Calculated properties

Calculations on the gas-phase reaction CH3C(CH3)NCHCH2 → CH3C(CH3)N + CH2CH with r²SCAN+rVV10//PBE0-D3(BJ) (remark: not checked against measurements) yield a molar reaction enthalpy at 298 K of 343.9 kJ mol⁻¹.
With RPBE//rev-vdW-DF2, we obtain for bond scission in adsorbed SiCl3I yielding SiCl3* + I* on the Si/Ti-terminated (131) plane of the C54 polymorph of TiSi2 (Miller indices for a < b < c) (remark: it probably has a faster way to split) an apparent activation energy relative to the gas-phase reactant of -0.72 eV.
Calculations on the band of the rock of CH3 bonded to Ir (2 modes per cell) at the reacting site before the step Me* + H* → CH4 (earlier: CH4 dissociates at a bond to H) on Ir(111) (clean) (1.0 nm² supercell) with r²SCAN+rVV10 (remark: such values missed their lab check in r2SCAN+rVV10) yield a minimum harmonic wavenumber among the band's modes of 759 cm⁻¹ and a harmonic frequency ω of the band's highest-frequency mode of 771 cm⁻¹.
With ωB97M(2) with measured sublimation enthalpies and rev-vdW-DF2's formation energy of the solid, we obtain for the reaction 1/2 [CoCl2]2(g) + 5 SiH3Cl(g) → CoSi2(s) + 1/2 SiCl4(g) + 5/2 SiCl2(g) + 15/2 H2(g) (remark: the same calculation in ωB97M-V missed its lab check) a reaction enthalpy at 298 K of 0.14 eV.
With r²SCAN+rVV10//rev-vdW-DF2, we obtain for the reaction Ru(tmm)(CO)3* → Ru(CO)3* + tmm* on Al/Ru-terminated RuAl(110) (tmm: trimethylenemethane) (remark: this method puts whole depositions too far uphill; a pose with a barely broken bond is lower; the slab's lower magnetic state isn't used) a ΔE_rxn (species adsorbed separately) of -1.37 eV.
Calculations on Ti replacing Zr in monoclinic zirconia (P21/c) (spin-polarized, total moment 1 μB at charge state -1 and 2 μB at charge state -2) with DFT-HSE06 (remark: from an extrapolated curve; such values missed their lab check) yield a Franck–Condon shift dFC in charge state -2, from the geometry of charge state -1 of 0.71 eV and a mean number of phonons emitted (Huang–Rhys factor) on relaxing in charge state -2 from the charge -1 geometry of 12.
Calculations on a Cl interstitial in hexagonal zirconium diboride (P6/mmm) (P_HCl = P_H2 = 1 bar, solid solution only, compounds not considered) with r²SCAN+rVV10 on rescaled r²SCAN geometries (remark: not checked against measurements) yield a log10 of the equilibrium concentration of dissolved Cl in atoms per host atom at 100 °C of -166.1, a log10 of the equilibrium concentration of dissolved Cl in atoms per host atom at 400 °C of -94.5 and a log10 of the equilibrium concentration of dissolved Cl in atoms per host atom at 800 °C of -61.3.
Calculations on RuF5* → RuF4* + F* on CsCl-type RuSi(110), Ru/Si termination, 16.5 Ru per nm² precoverage (0.97 nm² surface supercell) with harmonic transition-state theory on RPBE//rev-vdW-DF2 (remark: may be too fast, as any rise to the separated fragments isn't counted) yield a log10 of the reaction probability per incident gas molecule at 300 °C of 0.0.
With PBEsol ΔSCF on r²SCAN+rVV10 geometries, we obtain for a C atom (in C12H10Co2O6; bonded to 2 C and 2 Co) of reacted dicobalt hexacarbonyl tert-butylacetylene (rearranged) on Al(111) (clean surface) (coverage 0.91 × 10¹⁴ cm⁻²) (remark: not checked against measurements; other products may be lower; a charge-transfer final state, so the main line may lie higher) a core-level C 1s binding-energy shift (relative to C bonded to 2 C and 2 Co in gaseous CCTBA, after adding the adsorbate-free surface's work function) of -2.15 eV.
Calculations on the protolysis of Ta(N(CH3)2)5 by N2H4 in the gas phase, giving Ta(N(CH3)2)4(NH2NH) and HN(CH3)2 with ωB97X-D3(BJ) yield a ΔS_rxn at 298 K and 1 bar of 12.0 J/(mol K) and a reaction zero-point energy change ΔE_ZPE of -0.2 kJ mol⁻¹.
With HISS + transition-state theory with a kT/h prefactor, we obtain for a regular O atom near the interface of HfO2 on Si(001) (0.0 Å into the Si from interface 1, the upper (001) face of Si against HfO2, total charge +1, reaction: H in a bond of the channel → H on the interface's O) (remark: one path at one site in one model; an end point may not be fully relaxed; the path dips below its start; not checked against measurements) a base-10 logarithm of the zero-point-corrected forward rate in s⁻¹ at 125 °C of -9.4 and a base-10 logarithm of the zero-point-corrected forward rate in s⁻¹ at 400 °C of -0.1.
With harmonic transition-state theory on r²SCAN+rVV10//rev-vdW-DF2, we obtain for the surface reaction WF6(a) → WF5(a) + F(a) on the Si termination of tetragonal WSi2(112) in the presence of 14.5 preadsorbed F atoms per nm² (1.24 nm² surface supercell) (remark: the same calculation in rev-vdW-DF2 missed its lab check on clean surfaces' barriers; the barrier may be too high, as the path starts above the reactants' lowest state; the surface itself rearranges; counts from the reactant's rearranged layer; the top may be too high, as its layer is in a higher form than the reactant's; may include a further rebuilding of the surface; no saddle, and the path may rise further; may be too fast, as any rise to the separated fragments isn't counted) a base-10 logarithm of the reaction probability per incident gas molecule at 300 °C, if not blocked by the layer of -9.8.